DFT results

ScTi$_2$Ni$_2$ (P4/mbm) by r2SCAN meta-GGA => volume-specific absorption cross-section σ$_{abs}$/V of a small sphere in H₂O (400–700 nm) 14 μm²/μm³, volume-specific absorption cross-section σ$_{abs}$/V of a small sphere in H₂O (700–1350 nm) 4.2 μm²/μm³
HfVFe (Imma) by r2SCAN meta-GGA => μ$_{0M}$ 0.12 T, DOS spin polarization at E$_F$ 17 %
Hf$_3$Au$_2$Ga$_4$ (C2/m) by r2SCAN meta-GGA => interband ε$_2$ at 0.5 eV 43, interband ε$_2$ at 0.75 eV 30, interband ε$_2$ at 1 eV 29, interband ε$_2$ at 1.25 eV 26, interband ε$_2$ at 1.5 eV 27, interband ε$_2$ at 2 eV 21
SrYBO$_4$ (P2$_1$/m) by r²SCAN shifted to the HSE06 gap => direct absorption onset at α = 1 μm⁻¹ 6.34 eV, calculated absorption onset relative to the band gap 0.21 eV, direct absorption onset at α = 10 μm⁻¹ 7.35 eV, direct absorption coefficient at 589 nm 0.00 per μm, ideal PCE at 0.5 μm absorber thickness (direct transitions only) 0.0 %
Ni$_3$Cu (Imm2) by r2SCAN meta-GGA => 3d-projected electron count per Ni site in the occupied bands 8.8, occupied Ni 3d band centre relative to E$_F$ -2.10 eV, 3d-projected electron count per Cu site in the occupied bands 9.8, occupied Cu 3d band centre relative to E$_F$ -2.99 eV
MgZn$_2$MnO$_4$ (I$\bar{4}$2m) by r²SCAN+U => bulk modulus K 135 GPa
La$_6$ReO$_{12}$ (R$\bar{3}$) by r2SCAN meta-GGA => 5d-projected electron count per La site in the occupied bands 1.1, lanthanum 5d band centre (filled states only, valence band top at zero) -3.92 eV, 4f-projected electron count per La site in the occupied bands 0.2, lanthanum 4f band centre (filled states only, valence band top at zero) -2.98 eV, 5d-projected electron count per Re site in the occupied bands 4.0, rhenium 5d band centre (filled states only, valence band top at zero) -5.87 eV
Sr$_2$LaMg (P4mm) by r2SCAN meta-GGA => calculated E$_g$ 0.00 eV
Cd(VO)2(PO4)2 (Fdd2) by r²SCAN+U => energy above hull (E$_{hull}$) 0.0 meV per atom, D$_{calc}$ 4.41 g cm⁻³
BaLa$_2$Mn$_6$Si$_6$ (I4/mmm) by r2SCAN meta-GGA => stiffness matrix element C$_{11}$ 155 GPa, stiffness matrix element C$_{12}$ 25.7 GPa, stiffness matrix element C$_{13}$ 37.9 GPa, stiffness matrix element C$_{33}$ 84.1 GPa, stiffness matrix element C$_{44}$ 67.7 GPa, stiffness matrix element C$_{66}$ 55.5 GPa
HfNiZn (P$\bar{6}$2m) by r2SCAN meta-GGA => real part of the relative permittivity at 633 nm 10, ε$_2$ at 633 nm 26
Zr3NbAl2 (P-3m1) by r2SCAN meta-GGA => formation energy per atom -0.37 eV atom⁻¹
TiPd$_2$Zn (I4/mmm) by r2SCAN meta-GGA => Pd–Zn nearest-neighbor distance 2.71 Å, Ti–Pd nearest-neighbor distance 2.71 Å
Cu$_3$V$_4$S$_8$ (Cm) by r2SCAN meta-GGA => avg. Bader vol. (Cu) 13.3 Å3, avg. Bader vol. (V) 9.5 Å3, avg. Bader vol. (S) 22.0 Å3
RbNp$_2$F$_{11}$ (Ibam) by r²SCAN+U => maximum spin moment within an atomic sphere 1.76 Bohr magnetons, energy difference E$_{non}$-AM − E$_{AM}$ between the most stable non-altermagnetic and altermagnetic orders -0.9 meV per magnetic atom
Ba$_3$AsP (P2$_1$/c) by r²SCAN+rVV10 => 5p-projected electron count per Ba site in the occupied bands 6.0, barium 5p band centre (filled states only, valence band top at zero) -13.58 eV, 4s-projected electron count per As site in the occupied bands 1.8, arsenic 4s band centre (filled states only, valence band top at zero) -8.96 eV, 4p-projected electron count per As site in the occupied bands 5.0, arsenic 4p band centre (filled states only, valence band top at zero) -1.03 eV